Simulation summary

## Si<sub>6</sub>C<sub>5</sub>Ge (P1), bismuth-on-germanium substitution, 1/4 substitution
PBEsol results
N(E) within ~0.4 eV of E<sub>F</sub>: 0.081 states/eV per atom

## Si<sub>2</sub>GeSn (R3m), neutral germanium-on-tin antisite defect, periodic cell with 52 atoms
PBE results
N(E) within ~0.4 eV of E<sub>F</sub>: 0.093 states/eV per atom

## Ta<sub>2</sub>NbAsC<sub>2</sub> (Pm)
PBEsol results
N(E) within ~0.4 eV of E<sub>F</sub>: 0.533 states/eV per atom

## LiTi<sub>3</sub>S<sub>6</sub> (P-3m1), neutral vacant lithium site, periodic cell with 40 atoms
PBE+D3(BJ) results
N(E) within ~0.4 eV of E<sub>F</sub>: 0.316 states/eV per atom

## LiIr<sub>3</sub> (Imm2), palladium-on-iridium substitution (next to 8 Ir and 4 Li), x_Pd = 16.7%
PBEsol results
N(E) within ~0.4 eV of E<sub>F</sub>: 0.696 states/eV per atom

## Ti<sub>2</sub>Pt<sub>3</sub>Se<sub>10</sub> (P-3m1)
LDA results
N(E) within ~0.4 eV of E<sub>F</sub>: 0.313 states/eV per atom

## tetragonal WSi<sub>2</sub> (I4/mmm)
PBE results
N(E) within ~0.4 eV of E<sub>F</sub>: 0.141 states/eV per atom

## Pt<sub>3</sub>PdGeSi<sub>3</sub> (Pm), aluminum-on-silicon substitution (next to 2 Pd, 4 Pt and 2 Si), x_Al = 8.33%
PBE results
N(E) within ~0.4 eV of E<sub>F</sub>: 0.261 states/eV per atom

## NiSi2 (Fm-3m)
AM05 results
N(E) within ~0.4 eV of E<sub>F</sub>: 0.285 states/eV per atom

## Fe (Cmcm), Co substituting for Fe, under +1.5% of biaxial strain in the (10-10) plane, 12.5% Co
LDA (VWN) results
remark: doubtful
N(E) within ~0.4 eV of E<sub>F</sub>: 1.510 states/eV per atom

## YB<sub>6</sub> (Pm-3m), strontium-on-yttrium substitution, 1/8 substitution
r2SCAN results
N(E) within ~0.4 eV of E<sub>F</sub>: 0.114 states/eV per atom

## monoclinic ordered W0.5Mo0.5PAs (Cm, monoclinic)
r2SCAN+rVV10 results
N(E) within ~0.4 eV of E<sub>F</sub>: 0.185 states/eV per atom

## CoCuAl4 (I422)
r2SCAN results
N(E) within ~0.4 eV of E<sub>F</sub>: 0.450 states/eV per atom

## rock salt NiO, neutral vacant nickel site, periodic cell with 32 atoms
PBEsol results
N(E) within ~0.4 eV of E<sub>F</sub>: 0.852 states/eV per atom
spin polarisation near the Fermi level: -16.26 %

## Li<sub>2</sub>RhGa (F-43m), iridium-on-rhodium substitution, 1/8 substitution
PBE results
N(E) within ~0.4 eV of E<sub>F</sub>: 0.324 states/eV per atom

## Nb<sub>2</sub>CN (Imm2), neutral nitrogen-on-carbon antisite defect, periodic cell with 32 atoms
r2SCAN results
N(E) within ~0.4 eV of E<sub>F</sub>: 0.462 states/eV per atom

## Co<sub>2</sub>Ni<sub>2</sub>AsP<sub>3</sub> (Pmm2)
LDA results
N(E) within ~0.4 eV of E<sub>F</sub>: 0.552 states/eV per atom
highest Gamma-point phonon wavenumber of the calculated cell: 393.5 cm-1

## hexagonal WC (P-6m2), Ta substituting for W, 1 in 18
PBEsol results
N(E) within ~0.4 eV of E<sub>F</sub>: 0.192 states/eV per atom

## TaWSi4 (Cmmm)
r2SCAN results
N(E) within ~0.4 eV of E<sub>F</sub>: 0.234 states/eV per atom

## InGaTe<sub>2</sub> (P2/m)
PBEsol+SOC results
N(E) within ~0.4 eV of E<sub>F</sub>: 0.433 states/eV per atom

## BaSrAlGa7 (Cm)
PBE+D3(BJ) results
N(E) within ~0.4 eV of E<sub>F</sub>: 0.281 states/eV per atom

## Mo2SeTe3 (Pm)
LDA results
N(E) within ~0.4 eV of E<sub>F</sub>: 0.345 states/eV per atom

## NbMoSe<sub>4</sub>, ultrathin sheet
GFN1-xTB (tight binding) results
N(E) within ~0.4 eV of E<sub>F</sub>: 0.600 states/eV per atom

## Ge<sub>5</sub>C (P3m1), neutral vacant carbon site, periodic cell with 24 atoms
r2SCAN results
N(E) within ~0.4 eV of E<sub>F</sub>: 0.159 states/eV per atom

## Ta<sub>4</sub>NbN<sub>5</sub> (P-6m2), zirconium-on-niobium substitution, 1/4 substitution
r2SCAN results
remark: doubtful
N(E) within ~0.4 eV of E<sub>F</sub>: 0.119 states/eV per atom

## In<sub>2</sub>SbBi (P4mm)
PBEsol+D3 results
remark: doubtful
N(E) within ~0.4 eV of E<sub>F</sub>: 0.277 states/eV per atom

## TaNbMoP<sub>3</sub> (Amm2)
rSCAN results
N(E) within ~0.4 eV of E<sub>F</sub>: 0.348 states/eV per atom

## Ti3Ta3Al2C4 (P3m1), Hf substituting for Ti (site 2 of 3), 16.7% Hf
MS2 results
N(E) within ~0.4 eV of E<sub>F</sub>: 0.303 states/eV per atom

## Ag<sub>5</sub>CuSn<sub>2</sub> (Pm)
PBEsol results
N(E) within ~0.4 eV of E<sub>F</sub>: 0.263 states/eV per atom

## LaB<sub>6</sub> (Pm-3m)
optB86b-vdW results
N(E) within ~0.4 eV of E<sub>F</sub>: 0.139 states/eV per atom

## Ni<sub>2</sub>Ge (P6<sub>3</sub>/mmc)
SCAN results
N(E) within ~0.4 eV of E<sub>F</sub>: 0.559 states/eV per atom

## L12 Cu<sub>3</sub>Au, neutral gold-on-copper antisite defect, periodic cell with 32 atoms
vdW-DF-cx results
N(E) within ~0.4 eV of E<sub>F</sub>: 0.291 states/eV per atom